DFT results

At the HSE06 level, RhSbO₄ in Cmmm (remark: doubtful) shows a calculated band gap Eg of 1.30 eV.

At the HSEsol level, CaReF₆ in R3̄ (+1% isotropic strain within the (112̄0) plane) shows a mean atomic volume of 18.2 Å³/atom.

At the PBEsol level, BaMn₂Sb₂ in Fmmm (remark: doubtful) shows a N(E) within ~0.4 eV of EF of 0.842 states/eV per atom.

At the LDA level, rhombohedral germanium(II) telluride ([112̄0], [11̄00] shear strain component = +1.8%) shows an energy relative to the unstrained structure of 1.169 meV atom⁻¹ and a shearing stress of 0.799 GPa.